DFT results

We ran HSEsol on a (010)-oriented orthorhombic Ag<sub>5</sub>IrCa<sub>6</sub> surface (space group #65) (7.6 Å film) (remark: doubtful: it includes the strain energy of another functional's geometry) and found that its surface formation energy is 0.64 J/m^2.